Computed values

| Crystal | Space group | System | Functional | Remark | Result | experimental value |
|---|---|---|---|---|---|---|
| PtSi₂ | Pnnm, No. 58 | (001) face, 12.5 Å thin film | r²SCAN+SOC | - | calculated band gap 0.0 eV | - |
| MnFe₂ZnN | P4/mmm, No. 123 | - | vdW-DF2 | - | density of states within about 0.4 eV of the Fermi level 1.062 states/eV per atom; spin polarisation near the Fermi level -13.61 %; largest spin moment on one atom 2.482 μB | - |
| cubic CsCdCl3 | Pm-3m | - | PBEsol | doubtful | hole mass (harmonic mean over directions) 0.548 m_e | - |
| Ca₅As₃ | P6₃/mcm, No. 193 | Ta at the Ca position (14-fold site), site fraction 1/20 | GAM | doubtful: it includes the strain energy of another functional's geometry | substitution energy 3.7 eV | - |
| TaSn2S4Se2 | P-3m1 | Ga substituting for Sn, 1 in 8 | r²SCAN+D3(BJ) | - | density of states within about 0.4 eV of the Fermi level 0.313 states/eV per atom | - |
| CoNiCu₃ | R3m, No. 160 | - | EAM (force field) | - | elastic constant C44 53.40 GPa; Poisson's ratio (Hill average) 0.297; longitudinal speed of sound in a polycrystal 4.956 km/s; transverse speed of sound in a polycrystal 2.664 km/s; elastic Debye temperature 392.5 K | - |
| K₂TlGaF₆ | R3̄, No. 148 | S at the F position, site fraction 1/18 | HSE06 | - | mean distance from the doped site to its nearest neighbour 2.471 Å; change in volume per atom 2.234 % | - |
| V₂W | Fd3̄m, No. 227 | neutral W vacancy, 24-site supercell | HSE06 | - | density of states within about 0.4 eV of the Fermi level 0.613 states/eV per atom | - |
| Cd₂SnSi₂O₈ | C2/m, No. 12 | neutral native Sn interstitial, 26-atom supercell, elemental reference states | SevenNet-l3i5 (machine-learned potential) | - | defect formation energy -0.1 eV | - |
| ScAgCuIn | F4̄3m, No. 216 | (110) face, 11.5 Å thin film | AM05 | - | density of states within about 0.2 eV of the Fermi level 0.554 states/eV per atom | - |
| ordered In₀.₂₅Ga₀.₇₅P₀.₇₅Sb₀.₂₅ | P3m1, No. 156 | (112̄0) face, 8.1 Å thin film | HISS+SOC | - | calculated band gap 1.9 eV | - |
| Hg₃S₂Se | Cc, No. 9 | Sb at the Hg position (site 1 of 3), site fraction 1/18 | r2SCAN | - | lattice constant a 7.333 Å; lattice constant b 12.83 Å; lattice constant c 7.478 Å; mean distance from the doped site to its 4 nearest neighbours 2.678 Å; change in volume per atom 1.300 % | - |
| LaZn₃Si | I4mm, No. 107 | (100) face, 4.2 Å thin film | BEEF-vdW | - | work function 3.8 eV | - |
| CaZnGe | P6₃/mmc, No. 194 | neutral Zn-on-Ge antisite, 24-atom supercell, elemental reference states | r²SCAN+SOC | - | defect formation energy 1.4 eV | - |
| Ba4As2O | I4mm | - | HSE06 | - | calculated smallest direct gap 1.298 eV | - |
| ordered ZnP₀.₅Sb₀.₂₅As₁.₂₅ | Cm, No. 8 | - | r2SCAN | - | energy of mixing from Zn2PSb3 and Zn2PAs3 in the Cmc21 structure -2.240 meV/atom | - |
| Ni2Ge | P63/mmc | Al substituting for Ni (14-fold site), 4.17% Al | PBEsol | - | density of states within about 0.4 eV of the Fermi level 0.535 states/eV per atom | - |
| TiSiNbGe3 | C2 | - | HSE06 | - | calculated band gap 0.0 eV | - |
| Nb₆Mo₅Ru | Immm, No. 71 | (001) face, 13.5 Å thin film | HISS | doubtful: it includes the strain energy of another functional's geometry | surface energy 3.2 J/m² | - |
| Ta₂W₄CN₅ | P3m1, No. 156 | neutral W vacancy (site 1 of 4), 48-site supercell | HSE06 | - | density of states within about 0.4 eV of the Fermi level 0.244 states/eV per atom | - |
| V₂IrTe₆ | C2/m, No. 12 | (010) face, 5.9 Å thin film | PBEsol | - | work function 4.9 eV | - |
| TiNi₆Ge | P4/mmm, No. 123 | neutral Ge vacancy, 32-atom supercell, elemental reference states | r2SCAN | - | defect formation energy 2.8 eV | - |
| AgInSe₂ | P2₁, No. 4 | - | r2SCAN | - | energy of formation -0.5 eV per atom | AgInSe2 (I-42d): formation enthalpy -241.8 kJ/mol |
| NbMn4In | F-43m | Hg substituting for In, 1 in 4 | HSE06 | - | density of states within about 0.4 eV of the Fermi level 0.516 states/eV per atom; spin polarisation near the Fermi level -9.95 %; net spin moment of the cell 51.34 μB; largest spin moment on one atom 3.603 μB | - |